formula  symmetry  theory  second-order elastic constant C$_{11}$ [GPa]  second-order elastic constant C$_{12}$ [GPa]  second-order elastic constant C$_{44}$ [GPa]
IrMoTa$_2$  #225  DFT-r2SCAN  438  187  120